Task: estimate the PET-OMAD-S (machine-learned potential) result for MgMoIr2 (P4/mmm) (remark: without LO-TO splitting).
Answer: highest zone-center phonon frequency 317 cm⁻¹

Task: estimate the r2SCAN result for YZnPO (R-3m).
Answer: formation energy -2.1 eV per atom

Q: What does PBEsol give for BaAl2H2 (P-3m1)?
A: The volume is 18 Å³ per atom.

Q: What does r2SCAN give for B2PAs (Pmc2_1) (biaxially strained by +1.2% in the (001) plane)?
A: The lowest optical phonon at the zone centre (negative if imaginary) is 145.6 cm⁻¹.

Q: What does HISS give for calcium tungstate (CaWO4) (I4_1/a)?
A: The theoretical band gap is 6.5 eV.

Task: estimate the r2SCAN+rVV10 result for La2CoSi (R3m).
Answer: volume 27 Å³ per atom

Task: estimate the HSE06 result for Rb2KTlBr4 (P2/m).
Answer: formation energy -1.7 eV per atom

Task: estimate the HSE06+D3(BJ) result for Zn2SiGeSe6 (R3) (uniaxial strain ∥ [0001]: +0.75%).
Answer: lowest optical phonon at the zone centre (negative if imaginary) 45.90 cm⁻¹